Simulation summary

A complex of a hafnium-on-aluminum substitution and a hydrogen interstitial in wurtzite AlN (P6$_3$mc, no. 186) (charge -1, C1 symmetry, atom: the defect's H, with 2 Al and 1 Hf as neighbours) was studied in r²SCAN, where its Einstein frequency along the stiffest axis (all other atoms fixed) equals 1836 cm^-1, its second-highest vibrational wavenumber from the single-atom partial Hessian (all other atoms frozen) equals 1481 cm^-1 and its single-atom vibrational frequency in the softest direction with all other atoms frozen equals 1257 cm^-1.